{"formula": "ZnHfN2", "sg": "P3m1", "case": "germanium incorporated on the nitrogen sublattice (Ge_{N}) (6-fold site), 1 in 18", "xc": "HSE06", "computed widest gap near the Fermi level [eV]": 0.955, "net spin moment of the cell [μB]": 1, "largest spin moment on one atom [μB]": 0.310}
{"formula": "hexagonal InGaO3", "sg": "P63/mmc", "case": "Mo substituting for In, 1 in 6", "xc": "PBEsol", "remark": "doubtful: the moment doesn't fit the electron count, so bands are partly filled on this k-mesh", "computed widest gap near the Fermi level [eV]": 1.714, "computed gap between filled and empty levels [eV]": 0.000, "experimental value": "undoped InGaO3 (β-Ga2O3 type, C2/m): band gap 3.3 eV (approximate)"}
{"formula": "NaAuO2", "sg": "P2_1/m", "xc": "HSE06@PBE", "computed widest gap near the Fermi level [eV]": 2.911, "computed gap between filled and empty levels [eV]": 2.911}
{"formula": "Ge7S3Se4", "sg": "Cm", "xc": "BEEF-vdW", "computed widest gap near the Fermi level [eV]": 0.310, "computed gap between filled and empty levels [eV]": 0.310}